We ran LDA on the (100) facet of GaAl2P2N in Imm2 (d_slab = 3.6 Å) (remark: doubtful: it includes the strain energy of another functional's geometry) and found that its surface energy is 0.92 J/m². We ran LDA on the (11-20) facet of ordered Ga0.5Al0.5N in P3m1 (d_slab = 6.3 Å) (remark: doubtful: it includes the strain energy of another functional's geometry) and found that its surface energy is 2.21 J/m². We ran PET-MAD-S 1.6 (machine-learned potential) on the (11-20) facet of ordered Cd0.5Zn0.5Te in R3m (d_slab = 4.5 Å) and found that its surface energy is 0.25 J/m². We ran LDA on the (010) facet of ordered MgSe0.25Te0.75 in Cm (d_slab = 4.5 Å) (remark: doubtful: it includes the strain energy of another functional's geometry) and found that its surface energy is 0.40 J/m². When the (111) facet of L12 Fe3Ni (d_slab = 8.0 Å) is calculated with PBEsol, the surface energy is 2.49 J/m². When the (0001) surface of hcp Ru in P63/mmc (4.3 Å film) is calculated with r2SCAN+rVV10, the surface energy is 3.04 J/m². We ran PBEsol on the (110) facet of WAs in I41md (d_slab = 3.5 Å) (remark: doubtful: it includes the strain energy of another functional's geometry) and found that its surface energy is 1.60 J/m². We ran r2SCAN+rVV10 on the (10-10) facet of wurtzite aluminum phosphide in P63mc (d_slab = 6.7 Å) and found that its surface energy is 1.01 J/m². When the (110) surface of chalcopyrite LiInSe2 in I-42d (4.2 Å film) is calculated with MACE-MPA-0 (machine-learned potential), the surface energy is 0.27 J/m². When the (11-20) facet of AlCu in R-3m (d_slab = 8.2 Å) is calculated with PET-OMat-S (machine-learned potential), the surface energy is 1.24 J/m². We ran vdW-DF-cx on the (100) surface of SnSiO4 in P-421m (8.9 Å film) (remark: doubtful: it includes the strain energy of another functional's geometry) and found that its surface energy is 1.29 J/m². When the (100) facet of PtNiSi2 in Pmn21 (d_slab = 3.5 Å) is calculated with PBEsol, the surface energy is 1.67 J/m².